Calculated properties

r²SCAN+rVV10 predicts that VTaSe₄ (C2/m, No. 12) has a compression modulus of 37 GPa.

DFT (r2SCAN) predicts that Er2Ni2Sn (P4/mbm) has a compression modulus of 98 GPa.

DFT (r2SCAN) predicts that Ga₂Pt₂YSr (P3̄m1, No. 164) has a compression modulus of 83 GPa.

DFT (r2SCAN) gives AlY₂Ge₂ (P4/mbm, No. 127) a compression modulus of 82 GPa.

DFT (r2SCAN) predicts that W₂Y₅C₇ (Cmmm, No. 65) has a compression modulus of 157 GPa.

DFT (r2SCAN) gives Al₃CuLa₃ (C2/m, No. 12) a compression modulus of 46 GPa.

DFT (r2SCAN) predicts that Sr4RhO6 (R-3c) has a compression modulus of 105 GPa.

r²SCAN+rVV10 predicts that Y₂SrTe₄ (Cmcm, No. 63) has a compression modulus of 45 GPa.

DFT (r2SCAN) predicts that Ga₃ZnPd₄Sr₂ (P4̄m2, No. 115) has a compression modulus of 87 GPa.

DFT (r2SCAN) gives Be₂BaN₂ (I4/mcm, No. 140) a compression modulus of 105 GPa.

DFT (r2SCAN) gives Ga₂Ir₂NiFeTi₂ (P4̄m2, No. 115) a compression modulus of 199 GPa.

DFT (r2SCAN) predicts that Au₆MnTi (C2/m, No. 12) has a compression modulus of 152 GPa.